Simulation summary

Q: What does DFT-PBEsol give for AuVOSe (Pmm2)?
A: The E_form is -0.7 eV atom⁻¹.

Q: What does DFT-r2SCAN give for IrRhNiAl3 (P4mm) (remark: doubtful: it includes the strain energy of another functional's geometry)?
A: The E_form is -1.0 eV atom⁻¹.

Task: estimate the DFT-r2SCAN result for Ge5HfN8 (I-4) (remark: doubtful: it includes the strain energy of another functional's geometry).
Answer: E_form -0.3 eV atom⁻¹

Task: estimate the DFT-PBEsol result for LiCu4PSb2 (P4/mmm).
Answer: E_form 0.0 eV atom⁻¹

Q: What does DFT (LDA) give for the manganese bismuth bromide Mn2BiBr (P3m1)?
A: The E_form is 0.4 eV atom⁻¹.

Q: What does DFT-PBEsol give for TaVTe2 (R-3m)?
A: The E_form is 0.2 eV atom⁻¹.

Q: What does PBE+D3 give for Zn2AsI (P3m1)?
A: The E_form is -0.3 eV atom⁻¹.

Q: What does DFT-r2SCAN give for the lead strontium zirconium oxide PbSrZr2O6 (P4/mmm)?
A: The E_form is -3.2 eV atom⁻¹.

Task: estimate the DFT (LDA) result for the iron zinc telluride FeZnTe2 (R3m) (remark: not the ground state).
Answer: E_form 0.3 eV atom⁻¹

Task: estimate the SevenNet-0 (machine-learned potential) result for ordered Cs0.5Na0.5F (R-3m).
Answer: E_form -2.5 eV atom⁻¹

Task: estimate the DFT-PBEsol result for the barium niobium titanium oxide Ba2NbTiO6 (P4/mmm).
Answer: E_form -3.1 eV atom⁻¹

Task: estimate the LAK result for TiNbAlC (P-6m2) (remark: doubtful: it includes the strain energy of another functional's geometry).
Answer: E_form -0.7 eV atom⁻¹